{"compound": "Sr2AgF6", "space_group": "#64", "method": "DFT (r2SCAN)", "ω_max [cm⁻¹]": 481, "maximum longitudinal phonon frequency at the Gamma point [cm⁻¹]": 477, "average phonon wavenumber [cm⁻¹]": 218, "equivalent Debye temperature for the first phonon frequency moment [K]": 418, "maximum phonon gap [cm⁻¹]": 33, "ZPE [meV per atom]": 40.5}